Simulation summary

Task: estimate the r2SCAN result for CoNi₁₅Zn₄ [P4/mmm].
Answer: Fermi-level DOS projected onto Co 3d orbitals (per eV per Co atom) 0.99, Fermi-level DOS projected onto Ni 3d orbitals (per eV per Ni atom) 0.63 and Fermi-level DOS projected onto Zn 3d orbitals (per eV per Zn atom) 0.021

Task: estimate the r2SCAN+rVV10 result for La₄Bi₂AsP [P2/m].
Answer: Fermi-level DOS projected onto P 3p orbitals (per eV per P atom) 0.037

Q: What does r2SCAN give for Nb5Mo [Cmmm]?
A: The Fermi-level DOS projected onto Nb 4d orbitals (per eV per Nb atom) is 1.09 and the Fermi-level DOS projected onto Mo 4d orbitals (per eV per Mo atom) is 0.79.

Task: estimate the r2SCAN result for Th₂CuAuAl₆ [P4mm].
Answer: Fermi-level DOS projected onto Th 6d orbitals (per eV per Th atom) 0.57, Fermi-level DOS projected onto Th 5f orbitals (per eV per Th atom) 0.40, Fermi-level DOS projected onto Cu 3d orbitals (per eV per Cu atom) 0.088, Fermi-level DOS projected onto Au 5d orbitals (per eV per Au atom) 0.058 and Fermi-level DOS projected onto Al 3p orbitals (per eV per Al atom) 0.20

Task: estimate the r2SCAN result for Sr₃In₉Sn₂ [Immm].
Answer: Fermi-level DOS projected onto Sr 4d orbitals (per eV per Sr atom) 0.35, Fermi-level DOS projected onto In 5s orbitals (per eV per In atom) 0.085, Fermi-level DOS projected onto In 5p orbitals (per eV per In atom) 0.29, Fermi-level DOS projected onto Sn 5s orbitals (per eV per Sn atom) 0.071 and Fermi-level DOS projected onto Sn 5p orbitals (per eV per Sn atom) 0.36

Task: estimate the r2SCAN result for L21 AgAuZn₂.
Answer: Fermi-level DOS projected onto Ag 4d orbitals (per eV per Ag atom) 0.033, Fermi-level DOS projected onto Au 5d orbitals (per eV per Au atom) 0.053 and Fermi-level DOS projected onto Zn 3d orbitals (per eV per Zn atom) 0.004

Q: What does r2SCAN give for Pt₉AgZn₂ [P4/mmm]?
A: The Fermi-level DOS projected onto Pt 5d orbitals (per eV per Pt atom) is 0.87, the Fermi-level DOS projected onto Ag 4d orbitals (per eV per Ag atom) is 0.14 and the Fermi-level DOS projected onto Zn 3d orbitals (per eV per Zn atom) is 0.011.

Task: estimate the r2SCAN result for Sc₆InGa₅ [Immm].
Answer: Fermi-level DOS projected onto Sc 3d orbitals (per eV per Sc atom) 0.64, Fermi-level DOS projected onto In 5s orbitals (per eV per In atom) 0.038, Fermi-level DOS projected onto In 5p orbitals (per eV per In atom) 0.12, Fermi-level DOS projected onto Ga 4s orbitals (per eV per Ga atom) 0.044 and Fermi-level DOS projected onto Ga 4p orbitals (per eV per Ga atom) 0.14

Task: estimate the r2SCAN result for HoNi2P2 [I4/mmm].
Answer: Fermi-level DOS projected onto Ho 5d orbitals (per eV per Ho atom) 0.28, Fermi-level DOS projected onto Ni 3d orbitals (per eV per Ni atom) 0.36 and Fermi-level DOS projected onto P 3p orbitals (per eV per P atom) 0.18

Task: estimate the r2SCAN result for La2FePd3As4 [P-4m2].
Answer: Fermi-level DOS projected onto La 5d orbitals (per eV per La atom) 0.60, Fermi-level DOS projected onto La 4f orbitals (per eV per La atom) 0.11, Fermi-level DOS projected onto Fe 3d orbitals (per eV per Fe atom) 1.65, Fermi-level DOS projected onto Pd 4d orbitals (per eV per Pd atom) 0.17, Fermi-level DOS projected onto As 4s orbitals (per eV per As atom) 0.024 and Fermi-level DOS projected onto As 4p orbitals (per eV per As atom) 0.22

Q: What does r2SCAN give for BaPd₃Al₂ [P6/mmm]?
A: The Fermi-level DOS projected onto Ba 5d orbitals (per eV per Ba atom) is 0.36, the Fermi-level DOS projected onto Pd 4d orbitals (per eV per Pd atom) is 0.12 and the Fermi-level DOS projected onto Al 3p orbitals (per eV per Al atom) is 0.28.

Q: What does r2SCAN give for CsCl-type CaPd [Pm3̄m]?
A: The Fermi-level DOS projected onto Ca 3d orbitals (per eV per Ca atom) is 0.26 and the Fermi-level DOS projected onto Pd 4d orbitals (per eV per Pd atom) is 0.14.